Calculated properties

K₄Ag₂AsP (Amm2) (m/n superlattice, m = 1, n = 1) was studied in PET-OMAD-S (machine-learned potential), where its arithmetic mean of the Voigt and Reuss shear moduli equals 12.70 GPa, its E_VRH equals 31.94 GPa, its maximum phonon frequency at Γ (simulation cell) equals 292.2 1/cm, its Voigt-Reuss-Hill Poisson ratio ν_VRH equals 0.257, its longitudinal acoustic velocity (polycrystalline average) equals 3.317 km s⁻¹ and its vt (polycrystal) equals 1.896 km s⁻¹.

Within DFT (PBEsol), Hf₃CN (R32) is found to have a cell volume per atom of 14 A^3/atom.

MoWSe2Te2 (P3m1) (2 + 2 superlattice) was studied in HSE06@PBE, where its calculated band-gap energy equals 1.1 eV.

Within DFT (PBEsol), HgPbMg2Se4 (P3m1) (3 + 3 superlattice) is found to have a cell volume per atom of 30 A^3/atom.